DFT results

## amorphous mixed oxide of indium, gallium and zinc in the atomic proportions 1:3:6, O atom (neighbours Ga at 1.85 Å (which has 4 O), Zn at 2.02 Å (4 O), In at 2.23 Å (5 O); 2.41 Å from the defect) at an O vacancy (charge +1; the missing O was bonded to 1 In, 2 Ga and 1 Zn; nearest metals Ga at 1.7 Å, Zn at 1.9 Å, In at 2.5 Å, Ga at 2.7 Å and Ga at 3.0 Å)
HSE06 on r2SCAN geometries results
remark: not checked against measurements; a learned potential made the glass; it may ionize in a larger cell; this form is never the stable one in HSE06
one-third of the trace of the ¹⁷O hyperfine tensor: -62.5 MHz
smallest-magnitude principal value of the ¹⁷O hyperfine tensor: -58.2 MHz
¹⁷O HFC tensor principal value of intermediate magnitude: -58.8 MHz
largest-magnitude principal value of the ¹⁷O hyperfine tensor: -70.6 MHz

## α-cristobalite SiO$_2$(101) surface with 4.9 single silanol groups per nm², C atom (in a molecule with no bond to the surface; bonded to 3 H and C) of intact adsorbed BuSH, θ = 0.61 nm⁻²
r2SCAN ΔSCF on r2SCAN+rVV10 geometries results
remark: its lab check passed, but had no case like this
C 1s binding energy (referenced to the vacuum level of the adsorbate-free surface, calibrated to one measured line): 289.94 eV

## shorted FeCAP made of (001)-oriented Pca21 Hf$_{0.5}$Zr$_{0.5}$O$_2$ and (111)-oriented, titanium-terminated TiN electrodes, ordered alloy, 6 cation layers thick, TiN (NaCl structure) strained to the film's in-plane lattice, single-domain state, abrupt interfaces, polarization zero at cubic fluorite
r2SCAN+rVV10 results
remark: the same calculation in HSE06 missed its lab check; the film is so thin that its interfaces distort its middle; the film became distorted at an interface
electron Schottky barrier height with polarization pointing away from the interface: 0.80 eV
Schottky barrier for electrons Φ$_{Bn}$ (P toward the contact): 0.45 eV
E$_F$ − E$_V$ at the interface that the polarisation points away from: 3.72 eV
Φ$_p$ (P pointing toward the interface): 4.07 eV

## gaseous V(OH)3⁺, doublet, cation of: trihydroxovanadium
ωB97X-D3(BJ) results
distance between the central V atom and a coordinating O atom: 1.687 Å
θ(O–V–O): 120 deg